2×1-reconstructed (100) face of silicon with one hydrogen atom chemisorbed on every dimer atom, band of the symmetric C-H stretch of CH2 bonded to C and N (one mode per cell) at the reacting site after the step Si-H* + Hf(NEtMe)4 → Si-Hf(NEtMe)3* + HNEtMe, computational cell 1.2 nm² in area by PBEsol (remark: the product may have lower forms) -> wave number (harmonic) 2801 cm-1